Crystal; Space group; System; Method; Remark; Result
LaYTa2O8; P2; -; r²SCAN+D3(BJ); -; "mean electronic relative permittivity 4.327; long-wavelength refractive index (mean over directions) 2.080"
Ti2Cd; P6_3/mmc; -; PBEsol; -; "density of states within about 0.2 eV of the Fermi level 1.389 states/eV per atom; spin polarisation near the Fermi level -22.85 %; largest spin moment on one atom 0.736 μB"
Na2CoSnI6; R3; -; PBEsol+SOC; -; net magnetic moment 0.23 μB per atom
Ge2Si; P3m1; -; LDA; -; volume 21.4 Å³ per atom
YAgSeS; P3m1; 3 + 3 superlattice; PET-OMAD-S (machine-learned potential); -; volume 23.7 Å³ per atom
Hg4Te3S; P-43m; -; SOGGA11; -; "transverse speed of sound in a polycrystal 1.380 km/s; elastic Debye temperature 138.7 K"
Cd2Zn3Se3Te2; R3m; -; HSE06; -; mean electron effective mass 0.12 electron masses
LiAg3In2Cl6; C2; -; HSE06; -; calculated band gap 3.45 eV
lanthanum orthoarsenate; I4_1/amd; -; HSE06+BSE; doubtful; "binding energy of the lowest direct exciton 0.876 eV; refractive index at 589 nm with excitons 1.891"
silver metaborate; I-42d; -; r2SCAN; -; volume 9.2 Å³ per atom
In2GaP3; P3m1; -; HSE06; -; calculated band gap 1.39 eV
In4AlN2Sb3; R3m; -; PET-OMat-S (machine-learned potential); -; formation energy 0.16 eV per atom